{"formula": "V_Ga–3H near the a-SiO2/a-InGaZnO4 interface", "case": "2.6 Å from interface 1 on the amorphous InGaZnO4 side", "xc": "HISS", "remark": "one site in one model; the glass itself may hold the carrier; the passivant doesn't stay bonded at the defect; includes a wider rearrangement of the stack; an unsure charge correction; the same calculation in HSE06 missed its lab check", "E(+6/+5) − E_V, with E_V of amorphous InGaZnO4 [eV]": 0.48}